When Hf5Ni2Pt in Ibam, No. 72 is calculated with r2SCAN, the CIE L* is 78, the colour parameter a* is 3, the CIELAB yellow-blue coordinate b* is 6 and the CIE 1976 a,b chroma is 6. When Tl2AgAuTe2 in P-6m2, No. 187 is calculated with r²SCAN+rVV10, the density of states at the Fermi level with spin-orbit coupling is 0.004 per eV per atom. When Ti2Pt2GaSb in I-42d, No. 122 is calculated with r2SCAN, the Ti-site V_zz is -1.69 ×10²¹ V/m², the η of the EFG at Ti is 0.95, the unsigned quadrupole coupling constant (QCC) of Ti is 10.1 MHz, the position of the highest-frequency peak in the titanium NQR spectrum is 1.95 MHz, the Ga-site V_zz is -0.76 ×10²¹ V/m² and the η of the EFG at Ga is 0.00. When Rb2GaAlSe4 in Fddd, No. 70 is calculated with r²SCAN+rVV10, the hole eff. mass (b direction) is 1.0 m_0, the hole effective mass along the a axis is 1.1 m_0 and the hole effective mass along [001] is 7.9 m_0.